Simulation summary

We ran a mean-field microkinetic model on rev-vdW-DF2 (worse than guessing on published processes) on Ir growth on Ir(100) by thermal ALD, half-cycle A: Ir(acac)(CO)<sub>2</sub>, half-cycle B: O<sub>3</sub> (doses: 10 Pa for 2 s then 100 Pa for 10 s, with 5 s purges, acac: acetylacetonate) (remark: this model missed its lab check; the model has no sink for the precursor's carbon, so any that stays limits growth; etching; that may be false, as this functional puts deposition too far uphill; the outcome rests on a by-product's vapour pressure, which is very unsure; etching may be this functional's error) and found that its net growth per cycle (GPC) of Ir at 400 °C is -4.1 atoms/nm².